Computed values

Compound, Symmetry, Case, Functional, Result
Y2Fe3GeSi, No. 51, -, PBE, cell length a 8.755 angstrom; b-axis lattice constant 3.939 angstrom; length of lattice vector c 7.106 angstrom
PbGe, No. 216, -, PET-MAD-S 1.6 (machine-learned potential), formation energy per atom 0.23 eV per atom
Hf7NbC4, No. 160, -, SevenNet-l3i5 (machine-learned potential), min. optical phonon freq. at Γ (imag. as negative) 103.8 cm^-1
PdNiSi2, Pmn21, -1.2% uniaxial strain along [010], PBEsol, V/N 13.2 Å3/atom
InPO4, Pnma, "+2.4% uniaxial strain along [010], other dimensions held", PBEsol, elastic strain energy 3.020 meV per atom; longitudinal stress in uniaxial tension (+) or compression (−) 3.687 GPa
NbS2Cl2, -, "sheet, on the lattice of NbS2Br2", PBEsol, electron affinity 4.07 eV
LaCuHf2O6, P4/mmm, -, CHGNet 0.3.0 (machine-learned potential), K0 175 GPa
Ga2B2N3As, No. 187, -, LDA, V/N 13.5 Å3/atom